Calculations on manganous sulfide [R-3m, rhombohedral] (ε_biax = +3% in the (10-10) plane, all other strains zero) with CHGNet 0.3.0 (machine-learned potential) yield an energy relative to the unstrained structure of 10.67 meV/atom and a mean biaxial stress (tension positive) of 3.276 GPa. With DFT-LDA, we obtain for WO3 [Pm-3m] (+0.8% uniaxial strain along [001]) an energy relative to the unstrained structure of 1.535 meV/atom and a uniaxial stress (+ tensile, − compressive) of 5.246 GPa. With PET-OMAD-S (machine-learned potential), we obtain for TiSnPb2O6 [R3m, rhombohedral] (ε_biax = +2% in the (0001) plane, all other strains zero) an energy relative to the unstrained structure of 10.52 meV/atom and a mean biaxial stress (tension positive) of 6.175 GPa. Calculations on SrC2N2S2 [C2/c, monoclinic] (-2.4% uniaxial strain parallel to [010]) with PET-OMat-S (machine-learned potential) yield an energy relative to the unstrained structure of 1.054 meV/atom and a uniaxial stress (+ tensile, − compressive) of -0.626 GPa. With MACE-MPA-0+D3(BJ) (machine-learned potential), we obtain for ordered CsSnBr1.5I1.5 [Pmmm, orthorhombic] (ε_biax = +1.5% in the (001) plane, all other strains zero) an energy relative to the unstrained structure of 3.186 meV/atom and a mean biaxial stress (tension positive) of 0.755 GPa. Calculations on ordered PtNiGe0.5Si1.5 [Pm, monoclinic] (-1.5% uniaxial strain parallel to [100]) with PET-OMat-S (machine-learned potential) yield an energy relative to the unstrained structure of 1.201 meV/atom and a uniaxial stress (+ tensile, − compressive) of -1.868 GPa. Calculations on HfO2 [Pca21] (+1% uniaxial strain along [100]) with GGA-PBE yield an energy relative to the unstrained structure of 0.895 meV/atom and a uniaxial stress (+ tensile, − compressive) of 2.771 GPa. Calculations on Ba3SrZr2O8 [Amm2] (+3% uniaxial strain along [001], other dimensions held) with r²SCAN yield an energy relative to the unstrained structure of 8.053 meV/atom and a uniaxial stress (+ tensile, − compressive) of 5.208 GPa. With MACE-MPA-0 (machine-learned potential), we obtain for an isolated sheet of MoNbO4 (+2.4% in-plane biaxial strain) an energy relative to the unstrained structure of 23.10 meV/atom and an average in-plane stress (tensile positive) of 5.654 N/m. Calculations on WIn6O12 [R-3, rhombohedral] (ε_biax = +4.5% in the (0001) plane, all other strains zero) with PET-OMat-S+D3(BJ) (machine-learned potential) yield an energy relative to the unstrained structure of 46.80 meV/atom and a mean biaxial stress (tension positive) of 11.67 GPa. Calculations on ordered Mg0.5Zn0.5SiO3 [R3, rhombohedral] (+0.5% biaxial strain parallel to (10-10)) with GGA-PBEsol yield an energy relative to the unstrained structure of 0.437 meV/atom and a mean biaxial stress (tension positive) of 1.940 GPa. With PET-MAD-S 1.6+D3(BJ) (machine-learned potential), we obtain for rubidium tin tribromide [Pm-3m, cubic] (+0.5% biaxial strain parallel to (111)) an energy relative to the unstrained structure of 0.122 meV/atom and a mean biaxial stress (tension positive) of 0.104 GPa.